hexagonal InN, (11-20) face, 5.3 Å slab by PBEsol => electron affinity 4.87 eV [experiment: InN (P63mc): electron affinity = 5.8 eV (approximate value)]
Ta2V (space group I4/mmm), (110) surface, 9.0 Å film by PBE (remark: doubtful: it includes the strain energy of another functional's geometry) => surface energy 2.37 J/m²
Ga4As3N (space group P-43m), point defect V_Ga^{0}, simulation box of 32 atoms by AM05 (remark: doubtful) => density of states within about 0.4 eV of the Fermi level 0.332 states/eV per atom
PdPt3GeSi3 (space group Pm), point defect Al_Si (next to 2 Ge, 1 Pd and 5 Pt), 16.7% Al doping by LDA => density of states within about 0.4 eV of the Fermi level 0.242 states/eV per atom
InGaAlP3 (space group Cm), (010) surface, 4.0 Å film by WC => ionization potential 5.56 eV
CdI2-type CoO2, nanosheet, 3-layer-thick film by rev-vdW-DF2 => density of states within about 0.2 eV of the Fermi level 0.862 states/eV per atom, spin polarisation near the Fermi level -51.80 %, largest spin moment on one atom 0.642 μB
Ti2BaPbO6 (space group P4/mmm) by MACE-MPA-0 (machine-learned potential) => volume 12.8 Å³ per atom
ordered Sn0.5Ge0.25Si0.25O2 (space group C2), point defect V_O^{0} (next to 1 Ge), 24-atom simulation cell, with respect to the elemental phases by PBEsol (remark: doubtful: it relaxed to a cell whose proportions differ from the given one's by over 8%) => defect formation energy 3.46 eV
AlGaO3 (space group R32), point defect Cl_O (site 1 of 2), 1 of 24 replaced by PBE (remark: doubtful: it includes the strain energy of another functional's geometry) => substitution energy 6.40 eV
Ga9In2AlN12 (space group Cm) by PBEsol => calculated band gap 1.51 eV
Al4CuIr (space group R-3m) by PET-OMAD-S (machine-learned potential) (remark: without LO-TO splitting) => top optical phonon 310 cm⁻¹
211 MAX phase AlTi2C, point defect Si_Al, 1 of 8 replaced by PBEsol (remark: doubtful: it includes the strain energy of another functional's geometry) => substitution energy -0.55 eV
HfNbV2O8 (space group Pmmm) by PET-OMat-S (machine-learned potential) (remark: doubtful: the cell and its end members may not have kept one structure) => energy of mixing from HfV3O8 and HfNb3O8 in the Pmmm structure -67.44 meV/atom
MgCaC2N4 (space group C2/m) by PBEsol (remark: without LO-TO splitting) => top optical phonon 2107 cm⁻¹
SnPb4MgSe5S (space group Pm) by PBE => density 6.943 g/cm³, mean distance to the nearest neighbour 2.900 Å, lattice constant a 7.411 Å, lattice constant b 4.273 Å, lattice constant c 10.56 Å, β of the conventional cell 90.76 °
WMoO6 (space group Pmn21), sheet, 2 layers by r²SCAN+rVV10 => mean electron mass 0.54 electron masses
ordered In0.5Al0.5Sb (space group R3m), point defect V_Sb^{0} (next to 3 Al and 1 In), simulation box of 28 atoms by r²SCAN => mean outward shift of the defect site's first shell of neighbours -0.684 Å, largest shift of a host atom 3.024 Å
shandite Sn2Co3S2, point defect V_S^{0}, simulation box of 28 atoms by PBEsol => density of states within about 0.4 eV of the Fermi level 0.597 states/eV per atom, spin polarisation near the Fermi level 6.80 %, net spin moment of the cell 3.685 μB, largest spin moment on one atom 0.647 μB
BaCl2 (space group Pnma), point defect V_Cl^{0} (3-fold site), simulation box of 24 atoms by PBE+D3 => net spin moment of the cell 1 μB, largest spin moment on one atom 0.179 μB
quartz (SiO2) (space group P3_121), (0001) face, 5.5 Å slab by r²SCAN => electron affinity 4.75 eV [experiment: SiO2 (phase not stated): electron affinity = 0.9 eV]
AlYN2 (space group R-3m), point defect Mg_Y, 1 of 7 replaced by PET-OMat-S+D3(BJ) (machine-learned potential) => substitution energy 1.87 eV
TaYO4 (space group I-4m2), point defect V_O^{0} (next to 1 Ta and 2 Y), 30-atom simulation cell, with respect to the elemental phases by revTPSS (remark: doubtful: it includes the strain energy of another functional's geometry) => defect formation energy 6.35 eV
ordered W0.5Mo0.5Te2 (space group P2_1/m), point defect V_W^{0}, 24-atom simulation cell, with respect to the elemental phases by optB88-vdW (remark: doubtful: it includes the strain energy of another functional's geometry) => defect formation energy 1.37 eV
MgTe (space group P6422), (10-10) surface, 14.2 Å film by PBE => electron affinity 4.05 eV